Calculated properties

## gaseous W(OiPr)5
PBE0-D3(BJ) results
d<sub>min</sub>(W-O), central atom to ligand: 1.851 Å
max. W-O bond length (central atom to ligand): 1.940 Å
IAO atomic charge at the W center: 1.81 e
atoms-in-molecules (AIM) charge of the central W atom: 2.79 e

## gaseous WOCl4(OH2)⁺, doublet, cation of: aquatetrachlorooxotungsten
ωB97X-D3(BJ) results
shortest distance from the central tungsten atom to a ligand oxygen atom: 1.654 Å
largest W–O separation between centre and ligand: 2.359 Å
shortest distance from the central tungsten atom to a ligand chlorine atom: 2.214 Å
largest W–Cl separation between centre and ligand: 2.412 Å
smallest angle subtended at tungsten by two bonded chlorine atoms: 63 deg
widest Cl–W–Cl angle: 153 deg